Calculated properties

NbPtSi (Pnma), (010) slab, 3.8 Å film by HISS (remark: doubtful: it includes the strain energy of another functional's geometry) -> surface energy per unit area 2.50 J m-2
AgAu<sub>5</sub> (P-62m), (10-10) slab, 12.9 Å film by EAM (force field) -> surface energy per unit area 1.21 J m-2
F<sub>6</sub>SrTi (Fm-3m), (001) slab, 12.8 Å film by DFT-r2SCAN -> surface energy per unit area 0.29 J m-2
Pd<sub>3</sub>Pt<sub>4</sub>Ru (I4/mmm), (100) slab, 9.7 Å film by r2SCAN+SOC (remark: doubtful: it includes the strain energy of another functional's geometry) -> surface energy per unit area 2.12 J m-2